Computed values

Crystal; System; Functional; Remark; Result
atomic S adsorbed on TiN(111), with a full layer of NH in the places of the next N; θ = 1.08 nm⁻²; r²SCAN+rVV10; "not checked against measurements; an idealized termination; a bond of the surface opens"; adsorption energy (negative if bound) -3.20 eV
CH3NC(CH3)NCH2/Co(0001) adsorption system; -; rev-vdW-DF2; this method missed its lab check; "adsorption energy (negative if bound) -2.52 eV; formation energy (against CH4(g), NH3(g) and H2(g)) 3.62 eV"
GaMe adsorbed on α-cristobalite SiO2(101) with 4.9 single silanols per nm²; adsorbed as the whole molecule, 0.61 per square nanometre; RPBE-D3//r²SCAN+rVV10; "the same calculation in r2SCAN+rVV10 missed its lab check; at best metastable, as a reacted form is lower in r2SCAN+rVV10"; adsorption energy (negative if bound) -0.53 eV
SF6 on fluorinated m-HfO2(-111), surface F density 18.3 × 10¹⁴ cm⁻²; adsorbed as the whole molecule, 0.76 per square nanometre; r²SCAN+rVV10; "not checked against measurements; the surface is metastable, as it has a lower form"; adsorption energy (negative if bound) -0.36 eV
CH2 adsorbed on hydroxylated anatase TiO2(001), with 4.7 terminal OH per nm²; coverage 0.78 per nm², intact; HSE06-D3//r²SCAN+rVV10; "not checked against measurements; the real surface's reconstruction is left out; at best metastable, as a reacted form is lower in r2SCAN+rVV10"; adsorption energy (negative if bound) -2.61 eV
Ru(EtCp)2 adsorbed on bare bixbyite Y2O3(111); coverage 0.52 per nm², intact; r²SCAN+rVV10; not checked against measurements; adsorption energy (negative if bound) -1.41 eV
SnCl4 adsorbed on Si(100)-(2×1), with one H on each dimer atom; coverage 0.85 per nm², intact; r²SCAN+rVV10; "not checked against measurements; at best metastable, as a reacted form is lower in r2SCAN+rVV10"; adsorption energy (negative if bound) -0.38 eV
Hf(OMe)4 adsorbed on amorphous Si3N4 with 4.3 NH2 and 4.3 NH per nm²; adsorbed as the whole molecule, 0.86 per square nanometre; r²SCAN+rVV10; "not checked against measurements; one small patch, and a learned potential made the glass; counts from the monomer, though the vapour can be largely dimers; the surface is metastable, as it has a lower form"; adsorption energy (negative if bound) -2.27 eV
CH2CCH2 on Al/Ir-terminated IrAl(110); -; optB88-vdW//rev-vdW-DF2; the same calculation in rev-vdW-DF2 missed its lab check; "adsorption energy (negative if bound) -1.72 eV; formation energy (against CH4(g) and H2(g)) 2.93 eV"
HCl adsorbed on Rh(111) precovered with 7.9 CO per nm²; 1.01 nm² cell; optB88-vdW//rev-vdW-DF2; the same calculation in rev-vdW-DF2 missed its lab check on clean surfaces; "adsorption energy (negative if bound) -0.32 eV; change in adsorption energy from the clean surface (positive if weaker) 0.02 eV"
MeCHO adsorbed on amorphous Al2O3 with 7.2 OH per nm²; adsorbed as the whole molecule, 0.90 per square nanometre; r²SCAN+rVV10; "not checked against measurements; one small patch, and a learned potential made the glass; the surface is metastable, as it has a lower form; at best metastable, as a reacted form is lower in r2SCAN+rVV10"; adsorption energy (negative if bound) -1.08 eV
SiH2I2/Cu(111) adsorption system; -; RPBE//rev-vdW-DF2; "the same calculation in rev-vdW-DF2 missed its lab check; an adsorbate has partly split; some starts fell apart, so it may be short-lived"; "adsorption energy (negative if bound) -0.70 eV; formation energy (against HI(g), SiH4(g) and H2(g)) -1.93 eV"